Computed values

Ti2MnC2H in P4/nmm by DFT-r2SCAN → E_form -0.66 eV/atom